Computed values

Calculations on rock-salt SnAs (space group Fm-3m) with r2SCAN yield a density of 6.76 g/cm³, an energy above competing phases of 26 meV/atom, a cohesive energy of 3.09 eV/atom and a states at Fermi level of 0.31 per eV per atom.